First-principles data

a C dangling bond (backed by three Si) with added OH near the interface of SiO2 on the polar faces of 4H-SiC, 0.9 Å into the 4H-SiC from interface 2, the C face, (000-1), of 4H-SiC against SiO2 by r2SCAN (remark: one site in one model; one charge is only metastable; a lower structure may be missing; the same calculation in HSE06 missed its lab check) => transition level above valence band of 4H-SiC (+1/0) -0.06 eV